Computed values

germanium at the Σ9 (221)[1$\bar{1}$0] symmetric tilt grain boundary in fcc rhodium, solute on the Rh site 2.4 Å away from the interface plane, boundary area of 0.87 nm² per solute atom | r2SCAN (remark: this method missed its lab check) | segregation energy relative to a substitutional site in bulk Rh (negative = favorable segregation): -0.10 eV
Mg atom at the coherent Rh/Ru interface with Rh(111) ∥ Ru(0001), 1 solute per 0.75 nm², 1:1 surface unit cell match, twist angle 0°, Ru strain -0.6% and -0.6% | RPBE (remark: not checked against measurements; an idealized interface, with no sites tried inside the Ru) | min E$_{seg}$ vs. substitutional solute in bulk Rh (E$_{seg}$ < 0: segregation favored): 0.00 eV
Zn at the coincidence interface of Rh(111) with O-terminated α-quartz SiO2(0001), one solute atom per 0.81 nm², matched at 13:4 surface cells, rotated by 13.9°, SiO2 strained by -1.5% and -1.5% | RPBE (remark: not checked against measurements; an idealized interface, with no sites tried inside the SiO2) | min E$_{seg}$ vs. substitutional solute in bulk Rh (E$_{seg}$ < 0: segregation favored): -0.94 eV
Ta at the Rh(111)/TiN(111) coincidence interface with N-terminated TiN, solute occupying the most open Rh site, one per 1.00 nm², surface cells matched 16:13, rotated by 13.9°, TiN strained -0.4% and -0.4% | r2SCAN (remark: not checked against measurements; an idealized interface, with no sites tried inside the TiN) | segregation energy relative to a substitutional site in bulk Rh (negative = favorable segregation): -0.11 eV